Se (space group P3121), +2% biaxial strain in the (0001) plane, other dimensions held
functional: r2SCAN+D3(BJ)
remark: doubtful: it relaxed to a cell whose proportions differ from the given one's by over 8%
strain energy: 1.027 meV per atom
average in-plane stress (σxx + σyy)/2 (tensile > 0): 0.507 GPa

strontium ruthenium niobium oxide (Sr₂RuNbO₆) (space group I4/m, #87), -4.5% biaxial (001) strain at constant perpendicular cell length
functional: PBE
remark: doubtful
strain energy: 70.11 meV per atom

wurtzite AlSb, +1% biaxial (11-20) strain at constant perpendicular cell length
functional: SevenNet-l3i5 (machine-learned potential)
strain energy: 1.981 meV per atom
average in-plane stress (σxx + σyy)/2 (tensile > 0): 1.024 GPa

scandium indium nitride (ScInN₂) (space group P4/mmm, #123), +0.75% [001] uniaxial strain
functional: PET-OMat-S+D3(BJ) (machine-learned potential)
strain energy: 0.457 meV per atom
applied uniaxial stress (σ > 0 for tension): 1.661 GPa

K2TaNbO6 (space group R3m), +3% biaxial strain in the (0001) plane
functional: PW91
strain energy: 19.35 meV per atom
average in-plane stress (σxx + σyy)/2 (tensile > 0): 7.378 GPa

Sc6MgCdC2 (space group Fm-3m), +3% biaxial strain in the (001) plane, other dimensions held
functional: MACE-MPA-0 (machine-learned potential)
strain energy: 20.03 meV per atom
average in-plane stress (σxx + σyy)/2 (tensile > 0): 5.218 GPa

theta-Al₂O₃, +4.5% biaxial (001) strain at constant perpendicular cell length
functional: rigid-ion Morse (force field)
strain energy: 50.40 meV per atom
average in-plane stress (σxx + σyy)/2 (tensile > 0): 18.61 GPa

Ge₄Se₃Te (space group Pm, #6), -3% biaxial (001) strain at constant perpendicular cell length
functional: vdW-DF-cx
strain energy: 16.56 meV per atom
average in-plane stress (σxx + σyy)/2 (tensile > 0): -3.730 GPa

Ge₃Si (space group Cm, #8), +2.25% shear, axes [001] and [010]
functional: GFN1-xTB (tight binding)
strain energy: 1.664 meV per atom
shear stress τ: 0.996 GPa

scandium aluminum nitride (Sc₃AlN₄) (space group R-3m, #166), +1% [11-20] uniaxial strain
functional: PBEsol
strain energy: 1.167 meV per atom
applied uniaxial stress (σ > 0 for tension): 3.739 GPa

B20 RuSi, -3% [111] uniaxial strain
functional: PBE
strain energy: 13.23 meV per atom
applied uniaxial stress (σ > 0 for tension): -10.78 GPa

tsumoite (BiTe), +3% shear, axes [0001] and [1-100]
functional: GFN1-xTB (tight binding)
strain energy: 5.556 meV per atom
shear stress τ: 1.866 GPa

strontium lanthanum gallium oxide (SrLaGaO₄) (space group I4mm, #107), +1.5% biaxial (110) strain at constant perpendicular cell length
functional: PBE+D3
strain energy: 5.814 meV per atom
average in-plane stress (σxx + σyy)/2 (tensile > 0): 4.755 GPa

Ga3As2Sb (space group Cm), +1.6% uniaxial strain along [001], other dimensions held
functional: PBE
strain energy: 2.088 meV per atom
applied uniaxial stress (σ > 0 for tension): 1.660 GPa

lanthanum scandium aluminum oxide (La₂ScAlO₆) (space group R-3, #148), biaxially strained by -1.6% in the (0001) plane
functional: SevenNet-0 (machine-learned potential)
strain energy: 6.513 meV per atom
average in-plane stress (σxx + σyy)/2 (tensile > 0): -5.317 GPa

Hf2TiSe6, sheet, +2% uniaxial strain in its plane, at right angles to a shortest lattice vector, other dimensions held
functional: PET-OMat-S (machine-learned potential)
strain energy: 3.013 meV per atom
uniaxial stress (tension positive): 1.209 N/m

cubic BaTiO₃, +1% [111] uniaxial strain
functional: r2SCAN
strain energy: 1.156 meV per atom
applied uniaxial stress (σ > 0 for tension): 3.175 GPa

tantalum niobium nitride (TaNbN₂) (space group Pm, #6), [100] axis strained by +2%, remaining dimensions unchanged
functional: PET-OMat-S (machine-learned potential)
strain energy: 6.985 meV per atom
applied uniaxial stress (σ > 0 for tension): 9.327 GPa

AuCuAl₄ intermetallic (space group Cccm, #66), +1.2% [100] uniaxial strain
functional: MACE-MPA-0 (machine-learned potential)
strain energy: 0.904 meV per atom
applied uniaxial stress (σ > 0 for tension): 1.442 GPa

SiC (space group P6₃mc, #186), +1% biaxial (0001) strain at constant perpendicular cell length
functional: PET-OMat-S (machine-learned potential)
strain energy: 3.713 meV per atom
average in-plane stress (σxx + σyy)/2 (tensile > 0): 5.535 GPa

Bi4Sb2Te9 (space group C2/m), +4.5% biaxial strain in the (001) plane, other dimensions held
functional: PBE+D3(BJ)
strain energy: 35.22 meV per atom
average in-plane stress (σxx + σyy)/2 (tensile > 0): 3.442 GPa

potassium tin oxide (K₄SnO₄) (space group P-1, #2), biaxially strained by -1% in the (001) plane
functional: PBEsol
strain energy: 0.878 meV per atom
average in-plane stress (σxx + σyy)/2 (tensile > 0): -0.583 GPa

Ge2STe (space group Pm), -1% biaxial strain in the (001) plane
functional: PBEsol
strain energy: 1.912 meV per atom
average in-plane stress (σxx + σyy)/2 (tensile > 0): -1.186 GPa

PdAuSn₈ intermetallic (space group C222, #21), biaxially strained by +2% in the (001) plane
functional: r2SCAN
remark: doubtful
strain energy: 5.736 meV per atom

Cd₄Se₃Te (space group P3m1, #156), +2.4% biaxial (0001) strain at constant perpendicular cell length
functional: PET-OMAD-S (machine-learned potential)
strain energy: 10.83 meV per atom
average in-plane stress (σxx + σyy)/2 (tensile > 0): 2.324 GPa

Sr₄Bi₃ intermetallic (space group I-43d, #220), +1.2% [111] uniaxial strain
functional: PBE
strain energy: 0.436 meV per atom
applied uniaxial stress (σ > 0 for tension): 0.316 GPa

MoMn5Ir2 (space group Amm2), +1.6% biaxial strain in the (010) plane
functional: MACE-MPA-0 (machine-learned potential)
strain energy: 4.663 meV per atom
average in-plane stress (σxx + σyy)/2 (tensile > 0): 3.467 GPa

PdNi (space group P-3m1), -3% biaxial strain in the (0001) plane
functional: MACE-MPA-0 (machine-learned potential)
strain energy: 28.25 meV per atom
average in-plane stress (σxx + σyy)/2 (tensile > 0): -12.31 GPa

Sb₄Se₂STe₃ (space group Cm, #8), +4.5% biaxial (010) strain at constant perpendicular cell length
functional: PBEsol
strain energy: 17.71 meV per atom
average in-plane stress (σxx + σyy)/2 (tensile > 0): 1.873 GPa

SiGe (space group Pmma, #51), +3.6% [001] uniaxial strain
functional: rSCAN
remark: doubtful: it includes the strain energy of another functional's geometry
strain energy: 15.52 meV per atom

GaAl2PAs2 (space group P3m1), +1.5% biaxial strain in the (0001) plane
functional: rSCAN
strain energy: 5.400 meV per atom
average in-plane stress (σxx + σyy)/2 (tensile > 0): 2.591 GPa

Cd5HgS6 (space group Cm), +1.5% biaxial strain in the (001) plane, other dimensions held
functional: PBEsol
strain energy: 4.161 meV per atom
average in-plane stress (σxx + σyy)/2 (tensile > 0): 1.985 GPa